| crystal | system | functional | remark | quadrupole coupling C_Q of ¹⁷O [MHz] | field-gradient asymmetry η |
|---|---|---|---|---|---|
| amorphous InGaZnO4 (cooled at 3 K/ps) | O atom (bonded to 3 In at 2.05 to 2.17 Å), defect-free, quenched sample 1 | r2SCAN meta-GGA | such values missed their lab check; a learned potential made the glass | 4.78 | 0.46 |